Calculated properties

Task: estimate the r2SCAN result for ordered Sc$_{0.4}$In$_{0.4}$Ga$_{0.2}$N (R3m).
Answer: calculated E$_g$ 1.42 eV

Task: estimate the SCAN result for CaRuO4 (I41/amd).
Answer: net magnetic moment μ 0.00 Bohr magnetons per atom

Q: What does HSE06 give for TiMoMgC (P6$_3$mc)?
A: The density of states within about 0.2 eV of the Fermi energy is 0.441 states/eV per atom.

Task: estimate the MN15-L result for BaBe$_2$NiB$_2$O$_6$F$_2$ (P-3).
Answer: maximum local spin moment 1.781 μB

Task: estimate the HSE06 result for CuInSe2 (R-3m) (+3% biaxial strain in the (0001) plane).
Answer: density of states within about 0.2 eV of the Fermi energy 0.225 states/eV per atom, ⟨v$_F$⟩ 3.643 10⁵ m/s, energy relative to the unstrained structure 14.16 meV/atom and average in-plane stress (σ$_{xx}$ + σ$_{yy}$)/2 (tensile > 0) 3.616 GPa

Q: What does SevenNet-0 (machine-learned potential) give for Cr$_2$Ru$_5$Rh$_5$ (P4mm) (P4mm-type order, 62% pairs of dissimilar atoms)?
A: The lowest optical phonon frequency at Γ (imaginary shown as negative) is -136.8 cm⁻¹.

Task: estimate the HISS result for Ru$_6$Cu$_2$IrCo$_6$ (Cm) (-1.6% [001] uniaxial strain) (remark: not the ground state).
Answer: density of states within about 0.4 eV of the Fermi energy 0.406 states/eV per atom, spin polarization near E$_F$ -25.90 % and maximum local spin moment 2.426 μB

Q: What does HSEsol give for AgLi$_2$IrH$_6$ (P-3m1) ((0001)-plane biaxial strain: -0.5%)?
A: The calculated min. direct gap is 3.656 eV.